Calculated properties

CdPb₃Se₃Te (space group R3m)
functional: mBEEF
enthalpy of formation: -0.44 eV per atom

In₂AlAs₃ (space group Cm)
functional: GGA-PBEsol
enthalpy of formation: -0.05 eV per atom

InGaAsSb (space group R3m)
functional: r²SCAN
enthalpy of formation: -0.27 eV per atom

MnIrGa (space group I4mm)
functional: GGA-PBEsol
remark: not the ground state
enthalpy of formation: -0.21 eV per atom

CsK₂CeCl₆ (space group R3)
functional: GGA-PBEsol
enthalpy of formation: -2.12 eV per atom

ZrTa₂AlC₂ (space group P6₃/mmc)
functional: BEEF-vdW
enthalpy of formation: -0.69 eV per atom

Rb₃P (space group P6/mmm)
functional: HSE
remark: doubtful: it includes the strain energy of another functional's geometry
enthalpy of formation: -0.11 eV per atom

Cd₇S₂Se₂Te₃ (space group C2/m)
functional: optB88-vdW
enthalpy of formation: -0.50 eV per atom